DFT results

- Th3SbO6 (R3m, no. 160): r2SCAN+rVV10 cell volume per atom 17 Å3/atom
- Be6B2O9 (P21, no. 4), compare: mixture: GGA-PBEsol V0 (PBEsol) 6.93 Å3/atom, formation energy calculated with the PBEsol functional -2.686 eV/atom
- V3CrSi8 (C222, no. 21): r²SCAN B0 182 GPa
- CoUO3 (Pnma): r2SCAN+U maximum atomic magnetic moment μ_max 2.57 Bohr magnetons, magnetisation μ0M 0.00 T, FM stabilisation energy against the most favourable competing order -37 meV per magnetic atom
- Sc5FeGe2 (I4/mcm): GGA-PBEsol (remark: the magnetic order is undecided) net spin moment 0.0 μ_B/atom
- RbAu3S2 (P-3m1): DD-r2SCANH with spin-orbit coupling calculated Eg 2.6 eV
- SrNbO2N (strontium niobium oxynitride) (I212121, no. 24): r2SCANh E_form -2.5 eV/atom
- BeB12C2 (R-3m, no. 166): r²SCAN cell volume per atom 7 Å3/atom
- CsTl4F5 (I-4, no. 82): an optimally tuned hybrid with spin-orbit coupling calculated Eg 5.2 eV
- K3Mn2O8 (R-3m): r2SCAN+U cell volume per atom 15 Å3/atom
- K3AgS2 (Ibam, no. 72): HSE calculated smallest valence-to-conduction band separation at the same k-point 3.25 eV
- InOF (indium oxyfluoride) (Fddd, no. 70): r²SCAN volumetric mass density 6.57 g/cm³, E_compound − E_competing phases -29 meV/atom, cohesion energy 4.34 eV/atom [experiment: density 6.6 g/cm³]
- Rb5Tl2In2I9 (Immm, no. 71): r²SCAN net spin moment 0.0 μ_B/atom
- NaLi2AlF6 (P21, no. 4), spin-restricted: r2SCAN+rVV10 cell volume per atom 10 Å3/atom
- V2NiP (I-42m, no. 121): GGA-PBE E_form -0.6 eV/atom
- Na4Pt2Be (I4/mmm, no. 139): r2SCAN+rVV10 net spin moment 0.0 μ_B/atom